formula  space group  functional  E_f [eV per atom]
Sc₅Co₂  C2/c  PBEsol  -0.2